According to LAK on r²SCAN geometries, an In atom (bonded to 4 O; to 6 O without the defect; 3.01 Å from the defect) at interstitial H (charge +1; as a hydroxyl; nearest metals Ga at 2.4 Å, Ga at 2.6 Å, In at 2.7 Å, In at 2.8 Å and Ga at 2.9 Å) in amorphous phase of InGaZnO4 (270 K/ps quench) (remark: such values missed their lab check, which had only other elements; a learned potential made the glass) has an indium-115 quadrupolar coupling C_Q of 263 MHz.